{"formula": "Ti3VTe6", "sg": "R-3", "case": "neutral vanadium antisite on the titanium site (6-fold site), supercell size: 30 atoms", "xc": "PBEsol+DMFT", "maximum long-time d-shell magnetic moment in the paramagnetic phase [Bohr magnetons]": 2.747, "maximum equal-time d-shell moment [Bohr magnetons]": 3.026}
{"formula": "Mo2Pd3", "sg": "I4/mmm", "xc": "PBEsol+DMFT", "maximum long-time d-shell magnetic moment in the paramagnetic phase [Bohr magnetons]": 0.194, "maximum equal-time d-shell moment [Bohr magnetons]": 1.812, "quasiparticle mass renormalization": 1.148}
{"formula": "MnCo3Al2", "sg": "P4/mmm", "case": "(101) surface, t_film = 8.0 Å", "xc": "PBEsol+DMFT", "maximum long-time d-shell magnetic moment in the paramagnetic phase [Bohr magnetons]": 3.575, "maximum equal-time d-shell moment [Bohr magnetons]": 3.730}
{"formula": "Fe4NiAl5", "sg": "P4/mmm", "case": "(110) surface, t_film = 4.0 Å", "xc": "PBEsol+DMFT", "maximum long-time d-shell magnetic moment in the paramagnetic phase [Bohr magnetons]": 1.718, "maximum equal-time d-shell moment [Bohr magnetons]": 2.241}
{"formula": "manganese aluminium boride MAB phase", "sg": "Cmmm", "case": "tungsten atom occupying a manganese lattice site, sublattice concentration 1/10", "xc": "PBEsol+DMFT", "maximum long-time d-shell magnetic moment in the paramagnetic phase [Bohr magnetons]": 0.620, "maximum equal-time d-shell moment [Bohr magnetons]": 1.911}
{"formula": "FeIr8", "sg": "I4/mmm", "xc": "PBEsol+DMFT", "maximum long-time d-shell magnetic moment in the paramagnetic phase [Bohr magnetons]": 1.027, "maximum equal-time d-shell moment [Bohr magnetons]": 2.126, "quasiparticle mass renormalization": 1.325}
{"formula": "MoMn2Al", "case": "slab model of the (110) surface, around 8 angstroms thick, outermost aluminum swapped out for indium", "xc": "PBEsol+DMFT", "maximum long-time d-shell magnetic moment in the paramagnetic phase [Bohr magnetons]": 1.705, "maximum equal-time d-shell moment [Bohr magnetons]": 2.569, "quasiparticle mass renormalization": 2.766}
{"formula": "Ti5Ru4Ga", "sg": "P4/mmm", "xc": "PBEsol+DMFT", "maximum long-time d-shell magnetic moment in the paramagnetic phase [Bohr magnetons]": 0.134, "maximum equal-time d-shell moment [Bohr magnetons]": 1.609}
{"formula": "CaCo2As2", "sg": "Cmme", "case": "strontium atom occupying a calcium lattice site, sublattice concentration 1/6", "xc": "PBEsol+DMFT", "maximum long-time d-shell magnetic moment in the paramagnetic phase [Bohr magnetons]": 0.396, "maximum equal-time d-shell moment [Bohr magnetons]": 1.451}
{"formula": "FePt2Ni", "sg": "I-4m2", "case": "(100) surface, 5.6 Å film", "xc": "PBEsol+DMFT", "maximum long-time d-shell magnetic moment in the paramagnetic phase [Bohr magnetons]": 2.955, "maximum equal-time d-shell moment [Bohr magnetons]": 3.068}
{"formula": "NaMnCl3", "sg": "R-3", "case": "neutral Cl interstitial, 30-atom cell", "xc": "PBEsol+DMFT", "maximum long-time d-shell magnetic moment in the paramagnetic phase [Bohr magnetons]": 4.874, "maximum equal-time d-shell moment [Bohr magnetons]": 4.886}
{"formula": "MnCu2Zn6", "sg": "C2/m", "case": "(010) surface, t_film = 3.8 Å", "xc": "PBEsol+DMFT", "remark": "not the ground state", "maximum long-time d-shell magnetic moment in the paramagnetic phase [Bohr magnetons]": 3.443, "maximum equal-time d-shell moment [Bohr magnetons]": 3.558}
{"formula": "BaSrRu2O6", "sg": "P63/mmc", "xc": "PBEsol+DMFT", "maximum long-time d-shell magnetic moment in the paramagnetic phase [Bohr magnetons]": 0.710, "maximum equal-time d-shell moment [Bohr magnetons]": 1.666, "quasiparticle mass renormalization": 1.791}
{"formula": "AgMnTiS4", "sg": "Imma", "xc": "PBEsol+DMFT", "maximum long-time d-shell magnetic moment in the paramagnetic phase [Bohr magnetons]": 3.401, "maximum equal-time d-shell moment [Bohr magnetons]": 3.607}
{"formula": "HfZr2Ti5N4", "sg": "Pmm2", "case": "O substituting for N (next to 1 Hf and 5 Ti), 1 in 12", "xc": "PBEsol+DMFT", "maximum long-time d-shell magnetic moment in the paramagnetic phase [Bohr magnetons]": 0.131, "maximum equal-time d-shell moment [Bohr magnetons]": 1.569}
{"formula": "Mg4MnSTe4", "sg": "I-4", "xc": "PBEsol+DMFT", "maximum long-time d-shell magnetic moment in the paramagnetic phase [Bohr magnetons]": 4.792, "maximum equal-time d-shell moment [Bohr magnetons]": 4.814}
{"formula": "Ta4Pd", "sg": "Fmmm", "xc": "PBEsol+DMFT", "maximum long-time d-shell magnetic moment in the paramagnetic phase [Bohr magnetons]": 0.015, "maximum equal-time d-shell moment [Bohr magnetons]": 0.795, "quasiparticle mass renormalization": 1.003}
{"formula": "CrRhNi6", "sg": "P-6m2", "case": "gold atom occupying a nickel lattice site (site 1 of 2), sublattice concentration 1/18", "xc": "PBEsol+DMFT", "maximum long-time d-shell magnetic moment in the paramagnetic phase [Bohr magnetons]": 3.273, "maximum equal-time d-shell moment [Bohr magnetons]": 3.596}
{"formula": "CrNi14Cu", "sg": "P4/mmm", "case": "neutral missing nickel atom (site 1 of 5), supercell size: 32 atoms", "xc": "PBEsol+DMFT", "maximum long-time d-shell magnetic moment in the paramagnetic phase [Bohr magnetons]": 2.705, "maximum equal-time d-shell moment [Bohr magnetons]": 3.225}
{"formula": "Fe2CoSn3", "sg": "Cmmm", "xc": "PBEsol+DMFT", "maximum long-time d-shell magnetic moment in the paramagnetic phase [Bohr magnetons]": 1.255, "maximum equal-time d-shell moment [Bohr magnetons]": 2.033, "quasiparticle mass renormalization": 2.976}
{"formula": "Ba4CoTaO8", "sg": "Cmmm", "xc": "PBEsol+DMFT", "maximum long-time d-shell magnetic moment in the paramagnetic phase [Bohr magnetons]": 3.693, "maximum equal-time d-shell moment [Bohr magnetons]": 3.729}
{"formula": "Hf4TiV2N7", "sg": "R3m", "xc": "PBEsol+DMFT", "remark": "not the ground state", "maximum long-time d-shell magnetic moment in the paramagnetic phase [Bohr magnetons]": 1.789, "maximum equal-time d-shell moment [Bohr magnetons]": 2.343}
{"formula": "MgNiP2O7", "sg": "C2", "case": "nitrogen atom occupying an oxygen lattice site (site 1 of 4), sublattice concentration 1/21", "xc": "PBEsol+DMFT", "maximum long-time d-shell magnetic moment in the paramagnetic phase [Bohr magnetons]": 1.880, "maximum equal-time d-shell moment [Bohr magnetons]": 1.911}
{"formula": "ScHfCo2", "sg": "P4/mmm", "case": "neutral missing hafnium atom, supercell size: 32 atoms", "xc": "PBEsol+DMFT", "maximum long-time d-shell magnetic moment in the paramagnetic phase [Bohr magnetons]": 0.380, "maximum equal-time d-shell moment [Bohr magnetons]": 1.464}